First-principles data

At the r2SCAN on r2SCAN+rVV10 geometries level, one H2 molecule in low-density amorphous form of SiO₂ (bottleneck of one cell, ring = 9 Si + 9 O, d(bottleneck center–nearest atom) = 2.32 Å in the unperturbed host, guest–host d_min = 2.15 Å for H···O) (remark: not checked against measurements; the glass is a bond-switching model) shows a percolation barrier for permeation through the glass, measured from the free gas of 0.26 eV and an energy barrier for diffusion along the easiest path through the glass (highest point minus lowest-energy site) of 0.30 eV.